Simulation summary

hybrid DFT (HSE06) gives VB2 in R-3m a calculated energy band gap of 0.00 eV. Experimentally, VB2 (phase not stated) has a band gap of 0 eV (metallic, no gap).
GLLB-SC gives In2S3 in R-3c (+1.5% uniaxial strain along [0001], other dimensions held) a calculated energy band gap of 1.44 eV. As measured, unstrained In2S3 (β, I41/amd) has a band gap of 2.0 eV.
hybrid DFT (HSE06) gives ordered InAs₀.₂Sb₀.₈ in Cmmm, No. 65 a calculated energy band gap of 0.00 eV.
DFT (r2SCAN) gives intermetallic SrNiCoSn₂ in P4/nmm, No. 129 ((001) biaxial strain, ε = +1%) a calculated energy band gap of 0.00 eV.
r²SCAN+rVV10 gives paraguanajuatite (Bi₂Se₃) (-1.5% axial strain in the [1-100] direction) a calculated energy band gap of 0.71 eV. In the lab, unstrained Bi2Se3 (tetradymite type, R-3m) shows a band gap of 0.28 eV.
DFT-PBEsol gives intermetallic CaMgPt₄ in F-43m, No. 216 a calculated energy band gap of 0.00 eV.
hybrid DFT (HSE06) gives PbSnBi2 in I-42d a calculated energy band gap of 0.00 eV.
DFT-PBEsol gives MgScNO in Pbcm, No. 57 (pressure: 3 GPa) a calculated energy band gap of 1.39 eV.